{"compound": "Sr8TeSe3H8", "space_group": "C2/m, No. 12", "method": "PET-OMat-S (machine-learned potential)", "energy of formation [eV per atom]": -1.1}
{"compound": "Pd5Ag2Au", "space_group": "Cmmm, No. 65", "method": "PET-MAD-S 1.6 (machine-learned potential)", "energy of formation [eV per atom]": 0.0}
{"compound": "Pd2Ag5", "space_group": "C2/c, No. 15", "method": "r2SCAN+SOC", "remark": "doubtful: it includes the strain energy of another functional's geometry", "energy of formation [eV per atom]": -0.1}
{"compound": "CaCo4Sn6", "space_group": "I-42m, No. 121", "method": "mBEEF", "remark": "doubtful: it includes the strain energy of another functional's geometry", "energy of formation [eV per atom]": -0.2}
{"compound": "Nb4WC2N3", "space_group": "P3m1, No. 156", "method": "DFT-PBEsol", "energy of formation [eV per atom]": -0.7}
{"compound": "Au8In2SnPbSb4", "space_group": "Cmmm, No. 65", "method": "DFT-HSE06", "energy of formation [eV per atom]": 0.0}
{"compound": "Hf2TiMoN2", "space_group": "Amm2, No. 38", "method": "r2SCAN+D3(BJ)-ATM+SOC", "energy of formation [eV per atom]": -1.2}
{"compound": "CuPdAu7", "space_group": "P312, No. 149", "method": "DFT-PBEsol", "energy of formation [eV per atom]": 0.0}
{"compound": "Ti3Au4", "space_group": "I4/mmm, No. 139", "method": "PET-OMat-S (machine-learned potential)", "energy of formation [eV per atom]": -0.5}
{"compound": "Y4Al3Zn3", "space_group": "Amm2", "method": "PET-MAD-S 1.6 (machine-learned potential)", "energy of formation [eV per atom]": -0.5}
{"compound": "TiCoGeSi", "space_group": "Pmn21, No. 31", "method": "SevenNet-0 (machine-learned potential)", "energy of formation [eV per atom]": -0.4}
{"compound": "Bi4Si3O12", "space_group": "I-43d, No. 220", "method": "DFT-r2SCAN", "energy of formation [eV per atom]": -2.2}
{"compound": "BaLaNi2As2", "space_group": "P-3m1, No. 164", "method": "MS1", "remark": "doubtful: it includes the strain energy of another functional's geometry", "energy of formation [eV per atom]": -0.9}
{"compound": "Cu2HgSnSe2S2", "space_group": "Fmm2, No. 42", "method": "LAK", "remark": "doubtful: it includes the strain energy of another functional's geometry", "energy of formation [eV per atom]": -0.3}
{"compound": "FeCo4Ni4", "space_group": "I4/mmm", "method": "rev-vdW-DF2", "remark": "doubtful: it includes the strain energy of another functional's geometry", "energy of formation [eV per atom]": 0.0}
{"compound": "NbNi2", "space_group": "I4/mmm, No. 139", "method": "DFT-HSE06", "remark": "doubtful: it includes the strain energy of another functional's geometry", "energy of formation [eV per atom]": -0.2}
{"compound": "Co3NiCu3", "space_group": "R3m, No. 160", "method": "MACE-MPA-0 (machine-learned potential)", "energy of formation [eV per atom]": 0.1}
{"compound": "EuCd2Sb2", "space_group": "P-3m1, No. 164", "method": "DFT-PBEsol", "energy of formation [eV per atom]": -0.5}
{"compound": "Sc6Ru5", "space_group": "Immm, No. 71", "method": "MACE-MPA-0 (machine-learned potential)", "energy of formation [eV per atom]": -0.5}
{"compound": "Mg4Pt2Ag", "space_group": "R-3m", "method": "r2SCAN+SOC", "remark": "doubtful: it includes the strain energy of another functional's geometry", "energy of formation [eV per atom]": -0.6}
{"compound": "Ti2Bi", "space_group": "I4/mmm, No. 139", "method": "PET-MAD-S 1.6 (machine-learned potential)", "energy of formation [eV per atom]": -0.2}
{"compound": "Sr2IrCd2", "space_group": "C2/m, No. 12", "method": "MACE-MPA-0 (machine-learned potential)", "energy of formation [eV per atom]": -0.3}
{"compound": "Cs2AgCl", "space_group": "Cmcm, No. 63", "method": "BEEF-vdW", "remark": "doubtful: it includes the strain energy of another functional's geometry", "energy of formation [eV per atom]": -1.1}
{"compound": "ZrPtGa", "space_group": "P-62m, No. 189", "method": "optB88-vdW", "remark": "doubtful: it includes the strain energy of another functional's geometry", "energy of formation [eV per atom]": -1.0}
{"compound": "Cd2Hg4S5Te", "space_group": "P3, No. 143", "method": "DFT-r2SCAN", "energy of formation [eV per atom]": -0.4}
{"compound": "Ir2Si", "space_group": "Fm-3m, No. 225", "method": "PET-OMAD-S (machine-learned potential)", "energy of formation [eV per atom]": -0.5}
{"compound": "Au3In2Bi2", "space_group": "C2/m, No. 12", "method": "SG4", "remark": "doubtful: it includes the strain energy of another functional's geometry", "energy of formation [eV per atom]": 0.0}
{"compound": "IrRuRh3Pt2", "space_group": "Cm, No. 8", "method": "vdW-DF-cx", "energy of formation [eV per atom]": 0.0}
{"compound": "Mg2ScCu", "space_group": "P4mm, No. 99", "method": "rev-vdW-DF2", "remark": "doubtful: it includes the strain energy of another functional's geometry", "energy of formation [eV per atom]": -0.1}
{"compound": "LaAg2Zn2", "space_group": "I4/mmm", "method": "DFT-r2SCAN", "energy of formation [eV per atom]": -0.3}
{"compound": "NbPtS2TeSe", "space_group": "P1", "method": "PET-OMAD-S (machine-learned potential)", "remark": "doubtful: it includes the strain energy of another functional's geometry", "energy of formation [eV per atom]": -0.6}
{"compound": "YAuCuIn", "space_group": "F-43m, No. 216", "method": "DFT-PBEsol", "energy of formation [eV per atom]": -0.5}